SrMgF4 (Cmc2_1) (-1% (001) biaxial strain) was studied in GGA-PBE, where its unit-cell edge length a equals 3.934 angstrom, its b lattice parameter equals 14.59 angstrom, its unit cell dimension c equals 5.754 angstrom, its volumetric mass density equals 3.780 g/cm3, its mean nearest-neighbour (NN) spacing equals 2.066 angstrom and its d_min(Sr–first shell) equals 2.477 angstrom. As measured, unstrained SrMgF4 (Cmcm) has a density of 3.9 g/cm³ (X-ray density, X-ray powder diffraction).

Al4P3As (Cm) was studied in r²SCAN, where its theoretical electronic band gap equals 1.79 eV.

Within r²SCAN, La2O2Se (P-3m1) (+0.5% (10-10) biaxial strain) is found to have a harmonic mean of the directional hole effective masses of 1.001 m0, an E_strained − E_unstrained of 0.472 meV per atom and an average in-plane stress (tensile positive) of 0.880 GPa.

Within SevenNet-0 (machine-learned potential), PtZnSn2 (P-3m1) is found to have a polycrystalline shear modulus in the Voigt-Reuss-Hill approximation of 14.90 GPa, a polycrystalline Young's modulus (Hill) of 41.70 GPa, an elastic stiffness c11 of 80.40 GPa, an elastic stiffness c12 of 61.79 GPa, an elastic stiffness c13 of 47.93 GPa and an elastic stiffness c33 of 159.4 GPa.

Within PET-OMat-S (machine-learned potential), Fe7Co5Ni2 (Cmmm) (strained +4.5% in shear between [100] and [001]) is found to have an E_strained − E_unstrained of 8.165 meV per atom and a shearing stress (τ) of 5.088 GPa.

Ti3V2Ge3 (P6_3/mcm) (+1.6% [0001] uniaxial strain, lateral dimensions fixed) was studied in GGA-PBE, where its theoretical electronic band gap equals 0.00 eV.

Pb2Sn4SSe5 (Cm) was studied in r²SCAN, where its theoretical electronic band gap equals 0.23 eV.

Within GGA-PBE, NiAl (P2_13) (at the lattice parameters of PtAl) is found to have a minimum optical phonon frequency ω_min at the Γ point (imaginary modes negative) of 107.5 1/cm.